Calculated properties

Formula; Symmetry; Case; Method; Remark; Surface energy [J/m2]
IrLaGe; P213, no. 198; (001) facet, 6.5 Å thick film; DFT (r2SCAN); -; 1.30
TiSi3C4; Cm, no. 8; (010) facet, 7.8 Å thick film; hybrid DFT (HSE06); -; 2.28
AlV8Ge2; C2/m, no. 12; (001) facet, 5.6 Å thick film; hybrid DFT (HSE06); doubtful: it includes the strain energy of another functional's geometry; 2.71
Sr4Mg3Ag; P4/mmm; (110) surface, 11.4 Å film; DFT-PBEsol; -; 0.55
Au2PdMg8; Immm, no. 71; (001) facet, 18.7 Å thick film; PET-OMat-S (machine-learned potential); -; 0.83
InCuS2; Pna21, no. 33; (010) facet, 7.7 Å thick film; PET-OMat-S (machine-learned potential); -; 0.38
BiInO2; P63/mmc, no. 194; (10-10) facet, 11.6 Å thick film; DFT (r2SCAN); doubtful; 0.66
Cu2CoBr4; I-42m; (101) surface, 4.9 Å film; MACE-MPA-0 (machine-learned potential); -; 0.05